{"compound": "Al at the Σ19 (116)[1-10] STGB in bcc Mo", "system": "on a Mo site at a distance of 0.9 Å from the grain boundary plane, 1 solute atom per 0.61 nm² of boundary", "method": "r2SCAN meta-GGA", "remark": "this method missed its lab check", "dopant or impurity segregation energy, bulk Mo substitutional site as zero (negative if trapped) [eV]": -0.50}
{"compound": "Nb at the coincidence interface of Mo(110) with Ti-terminated TiN(111)", "system": "one solute atom per 0.98 nm², matched at 14:13 surface cells, rotated by 0.8°, TiN strained by 0.2% and -2.7%", "method": "DFT (PBEsol)", "remark": "not checked against measurements; an idealized interface, with no sites tried inside the TiN", "ΔE_seg for the most stable segregation site, bulk Mo substitutional reference (negative = attractive) [eV]": 0.06}
{"compound": "fluorine at the coincidence-lattice interface of molybdenum (110) with the (0001) face of β-phase Si3N4", "system": "energetically preferred interstitial site, solute coverage of one atom per 1.05 nm², surface unit cells matched 15:2, relative rotation 19.5°, 3.6% and 1.5% strain on Si3N4", "method": "r2SCAN meta-GGA", "remark": "not checked against measurements; an idealized interface, with no sites tried inside the Si3N4; a lower, rearranged form isn't counted", "dopant or impurity segregation energy, bulk Mo substitutional site as zero (negative if trapped) [eV]": -4.49}
{"compound": "interfacial Zr in the Mo(110)/SiO2(0001) coincidence interface (crystalline SiO2, α-quartz structure, O-terminated)", "system": "area per solute 1.19 nm², supercell with 17:6 surface cells, rotation angle 4.7°, in-plane strains in SiO2 of -0.9% and -4.3%", "method": "r2SCAN meta-GGA", "remark": "not checked against measurements; an idealized interface, with no sites tried inside the SiO2; the partner has distorted", "ΔE_seg for the most stable segregation site, bulk Mo substitutional reference (negative = attractive) [eV]": -1.99}